Calculated properties

Q: What does transition-state theory on ωB97M-V//r²SCAN+rVV10 give for dicarbonyl(methylcyclopentadienyl)(nitrosyl)molybdenum adsorbed on a full inhibitor layer of (dimethylamino)trimethylsilane (bound by SiMe3(NMe2) + H* → SiC3H9* + C2H7N; 2.8 per nm²) on amorphous SiO2 with 4.1 OH per nm² (1.45 nm² cell) (remark: not checked against measurements; one patch of a glass that a learned potential made; the slab has a lower form; with estimated vibrations)?
A: The log10 of the rate constant of molecular desorption in s⁻¹ (150 °C) is 11.2 and the log10 of the rate constant of molecular desorption in s⁻¹ (250 °C) is 12.5.

Q: What does transition-state theory on rev-vdW-DF2//r²SCAN+rVV10 give for AlCl3 adsorbed on a full inhibitor layer of butanethiol (bound by BuSH → C4H9S* + ½ H2; 6.1 per nm²), less one molecule per cell, on W(110) (clean surface) (1.48 nm² supercell) (remark: not checked against measurements; it binds more strongly between the inhibitors; the reference layer relaxed to a lower form; with estimated vibrations)?
A: The log10 of the rate constant of molecular desorption in s⁻¹ (150 °C) is 12.5.